DFT (PBEsol) run on Nb self-diffusion along the Σ3 (111)[1-10] symmetric tilt grain boundary in bcc Nb (remark: the same calculation in r2SCAN missed its lab check; the interface's composition is only metastable; a lower structure of the clean boundary exists) finished: formation energy of the Nb vacancy = -0.19 eV, formation energy of the Nb self-interstitial = 0.59 eV